alpha-lead monoxide (space group P4/nmm), shear strain of +4.5% between the [100] and [001] directions
functional: r2SCAN+rVV10
energy relative to the unstrained cell: 2.679 meV/atom
shear stress: 0.962 GPa

copper, ε_[001] = +3%, uniaxial
functional: EAM (force field)
energy relative to the unstrained cell: 2.372 meV/atom
uniaxial stress, positive in tension: 2.264 GPa

Ge₂MnTe₄ (space group R3̄m), biaxially strained by +1.5% in the (0001) plane
functional: rev-vdW-DF2
remark: doubtful
energy relative to the unstrained cell: 2.623 meV/atom

C3H12AlN (space group R3m), +3.6% biaxial strain in the (11-20) plane, other dimensions held
functional: rVV10
energy relative to the unstrained cell: 0.598 meV/atom
mean in-plane stress, positive in tension: 0.676 GPa

InPbSb (space group P63mc), +1.5% biaxial strain in the (0001) plane
functional: GGA-PBEsol
energy relative to the unstrained cell: 2.596 meV/atom
mean in-plane stress, positive in tension: 0.814 GPa

CdGeMg (space group F4̄3m), uniaxial ε_[111] = +2.25%, ε_⊥ = 0
functional: HISS
remark: doubtful: the result may have an error that comes from the set-up or the analysis
energy relative to the unstrained cell: 4.831 meV/atom
uniaxial stress, positive in tension: 2.940 GPa

AgK₅O₂Pd (space group P4/mmm), ε_[001] = -1%, uniaxial
functional: MACE-MPA-0 (machine-learned potential)
energy relative to the unstrained cell: 0.443 meV/atom
uniaxial stress, positive in tension: -0.488 GPa

KLaO₆Sn₂ (space group P4/mmm), ε_[100] = -1.2%, uniaxial
functional: MACE-MPA-0 (machine-learned potential)
energy relative to the unstrained cell: 1.487 meV/atom
uniaxial stress, positive in tension: -2.911 GPa